DFT results

tetragonal In5Ga2Sb7 (I-4m2) was studied in AK13 (remark: doubtful: the gap is so narrow that the bands may be inverted), where its electron band mass equals 0.02 m_e.
Within vdW-DF2, orthorhombic Mg2LaYSc2Pt4 (C222) is found to have a formation energy of -1.13 eV atom⁻¹.